Computed values

formula  symmetry  functional  result
LiLaSi  #129  rev-vdW-DF2  enthalpy of formation -0.54 eV per atom
KBaP  F-43m  r2SCAN+rVV10  volume per atom 36.5 Å³ per atom